Calculated properties

DFT (r2SCAN) gives Li3B5O9 (space group P212121) a net magnetic moment μ of 0.00 μB per atom.

DFT-PBE predicts that Hf3Pt15Sn2 (space group P4/mmm) has a density of 18.53 g cm⁻³, a cohesive energy of the solid of 6.24 eV atom⁻¹ and a N(EF) of 0.21 per eV per atom.

DFT (r2SCAN) predicts that PbPtCa (space group Pnma) has a net magnetic moment μ of 0.00 μB per atom.

DFT (r2SCAN) gives NiTlSb₂O₈ (space group Immm) a volume per atom of 12.0 Å³ per atom.